When Y4RhPd2 (space group R-3m) is calculated with r²SCAN, the interband imaginary permittivity ε″ at 0.5 eV is 60, the interband imaginary permittivity ε″ at 0.75 eV is 57, the interband imaginary permittivity ε″ at 1 eV is 34, the interband imaginary permittivity ε″ at 1.25 eV is 19, the interband imaginary permittivity ε″ at 1.5 eV is 14 and the interband imaginary permittivity ε″ at 2 eV is 11.